First-principles data

Task: estimate the r²SCAN result for orthorhombic La$_2$PtAgGe$_4$ (Amm2).
Answer: L* 77, CIELAB red-green coordinate a* 1, CIE b* 3 and CIELAB chroma 3